Calculated properties

crystal; system; functional; remark; result
hydroxylated α-Al2O3(0001) surface with 15.3 bridging OH groups per nm²; "band of the bend of OH bonded to two Al and Hf (the higher in wavenumber of 2 such; 2 modes per cell) at the reacting site before the step O-H* + O-HfCl3* → (O)2HfCl2* + HCl (earlier: HfCl4 binds at O-H and loses Cl as HCl), cell covering 1.4 square nanometres"; rev-vdW-DF2; not checked against measurements; infrared intensity I_⊥ (per cell, field perpendicular to the surface plane) 100 km/mol
gas-phase WH2F2 fragmenting into WH2F and atomic fluorine; -; CCSD(T)//ωB97X-D3(BJ); "not checked against measurements; a ground state's spin is unsure"; BDE at 0 K 5.77 eV
gas-phase dissociative electron attachment e⁻ + AsH2(NHtBu) → AsH2⁻ + NHtBu; -; r²SCAN-D4//ωB97X-D3(BJ); not checked against measurements; thermodynamic energy threshold E_thr at 0 K 1.12 eV
CH3CH(O)CH2N(CH2)CH2* → CH3CH(O)CH2NCH2* + CH2* on Ni-terminated δ-Ni2Si(100) (lattice parameters b < a < c); -; RPBE//rev-vdW-DF2; not checked against measurements; energy change of the surface reaction, each species adsorbed on its own 0.02 eV
acetylacetone (enol) adsorbed on fluorinated rutile SnO2(110), with 4.7 terminal F and 4.7 bridging F per nm²; coverage 0.78 per nm², intact; RPBE-D3//r²SCAN+rVV10; "not checked against measurements; depends on the slab's thickness"; ΔE_ads (negative means binding) -0.55 eV
dissociative ionization of gaseous TiCl(NH2) into Ti(NH2) + Cl⁺ + 2 e⁻ by electron impact; -; B2GP-PLYP-D3(BJ)//ωB97X-D3(BJ); not checked against measurements; thermodynamic energy threshold E_thr at 0 K 17.99 eV
Hf0.5Zr0.5O2 (polar orthorhombic, No. 29) doped with V on 6.25% of cation sites and N on 3.12% of anion sites; stress-free, Hf15Zr15V2O62N2 SQS supercell, one configuration; HSE06; not checked against measurements; "a-axis length 5.280 Å; b lattice parameter 5.026 Å; c-axis lattice parameter 5.066 Å"
bare, unpassivated (110) NiAl; N atom (bonded to 2 C and Sn) of intact adsorbed Sn(NMe2)4, θ = 1.08 nm⁻²; r²SCAN+rVV10; partly dissociated, with a bond stretched by over 18%; "d(N–C) 1.44 Å; d(N–Sn) 2.06 Å; vertical distance above the highest heavy atom of the adsorbate-free surface 4.4 Å"